Computed values

crystal; space group; case; functional; remark; average electron effective mass [m_0]
Sc2LiAgS4; Ima2; on the lattice of Sc2LiAgSe4; r2SCAN meta-GGA; doubtful; 0.93
KSbSeTe; R3m; -; LAK; -; 0.18
alpha-Zn2V2O7; -; fixed Ni2V2O7 cell; HSE06 hybrid DFT; doubtful; 2.48
Al5InSb2As4; #156; -; WC; -; 0.07
ordered As2Te1.5S1.5; #8; biaxial ε∥ = +1.2%, (001) plane; HSE06+D3; doubtful; 0.28
C2H4P4; #9; under 1.5 GPa; MGGAC; -; 0.95
Cd5ZnS3Se3; #156; -2.25% (10-10) biaxial strain, out-of-plane dimension fixed; TPSS; -; 0.12
MgAg2ZrSe4; I-4; +3.6% biaxial strain in the (001) plane; AM05; -; 0.72
Ge2Sn3ZnO6; #99; under 1 GPa; r2SCAN meta-GGA; -; 0.37
Ba2AuO2Br; #166; -; BEEF-vdW; -; 0.75
C8H4N2Se2; #14; fixed C8H4N2S2 cell; DFT-LDA; doubtful; 6.04
BaRa2Sc3Si3H3; #146; -; rMS-RPBEl; -; 1.18
AgAlSTe; C2; C2 order; mBJ; -; 0.26
InGaAl8As4P6; #6; biaxial ε∥ = -1.5%, (001) plane; WC; doubtful; 0.32
HfO2; #137; -; r2SCAN meta-GGA; -; 0.88
In2Al4As5Sb; #156; biaxial ε∥ = +1%, (0001) plane; r2SCAN meta-GGA; -; 0.10
C4Cl6Ge2O4Ru; P21/c; at 3 GPa; r2SCAN+D3(BJ); doubtful; 7.26
Na2MgSnSSe3; #8; -; HSE06 hybrid DFT; -; 0.28
Ag2LiSbS4; #121; -; HSE06 hybrid DFT; -; 0.28
La4SSe5; Immm; -; EV93; -; 0.58
Al7P6Sb; #8; under 1 GPa; TASK; doubtful; 0.32
brownmillerite Ba2In2O5; -; -; DFT (PBEsol); -; 0.25
HgI; #139; -; HSE06+D3; -; 0.21
ordered W0.5Mo0.5O3; #160; -; HSE06 hybrid DFT; -; 0.84
Na2Mg2AsP; P-4m2; on the lattice of Na2Cd2AsP; TPSS; -; 0.11
C8H10P2; #14; -; PBEsol+D3(BJ); doubtful; 1.87
HfPtO4; #109; -; TM; -; 0.92
Zr2Pt2GaBi; I-42d; -1% biaxial strain in the (110) plane; DFT (PBEsol); -; 0.82
Na2BaNb2O7; I4/mmm; -; TPSS; -; 0.41
C6H12Se2; P-1; at 2 GPa; r2SCAN+D3(BJ); -; 2.27
Zr5SnN8; #216; -; HSE06 hybrid DFT; -; 0.50
Sc2CF2; R-3m; +1.5% shear strain between [11-20] and [0001]; rev-vdW-DF2; doubtful: the result may have an error that comes from the set-up or the analysis; 0.66